Simulation summary

PBE run on TaVO4 [Cmmm] finished: N(EF) = 0.475 states/eV per atom, spin polarisation of the electronic states near the Fermi level = 96.01 %, maximum local spin moment = 1.755 μB
LDA run on Ga4 S3 Se1, two-dimensional crystal, uniaxial ΔL/L0 = -1.6% along the in-plane direction orthogonal to a shortest lattice vector finished: calculated minimum direct energy gap = 2.560 eV
LDA run on trigonal Al1 As1 B1 N1 [P3m1, No. 156] finished: Debye temperature ΘD from the average sound velocity = 716.0 K
PBE run on tetragonal Ge1 O3 Ti1 [I4/m, No. 87], at 0.5 gigapascals finished: a-axis length = 12.43 Å, c lattice constant = 3.708 Å, mass density = 3.908 g cm⁻³, average distance from each atom to its closest neighbor = 1.853 Å, mean bond length between the Ti site and its 5 nearest neighbours = 1.955 Å
PBEsol run on tetragonal Ca1 Cd1 Cu4 S8 Sn2 [P-42m, No. 111] (remark: doubtful: the gap is so narrow that the bands may be inverted) finished: mh* (harmonic average over directions) = 0.162 mₑ
PBEsol run on cubic W-Rh-Cd compound WRhCd2 [Fm-3m, No. 225] finished: atomic volume = 16 A^3/atom
PBE run on quartz (silicon dioxide) [P3_221, No. 154], under uniaxial strain of -2.4% in the [0001] direction finished: average strain perpendicular to the loading direction = 0.293 %
PBEsol+D3(BJ) run on orthorhombic As2 Ga2 In2 P1 Sb1 [Pmm2, No. 25] finished: atomic volume = 25 A^3/atom